{"compound": "CaMg2Hg2", "space_group": "#139", "method": "LDA", "lowest optical-branch frequency at the BZ center (negative for an imaginary mode) [cm⁻¹]": 65.33}